Calculations on the Σ41 (540)[001] symmetric tilt grain boundary in bcc Mo with r²SCAN yield a smallest distance between two Mo atoms of 2.44 Å.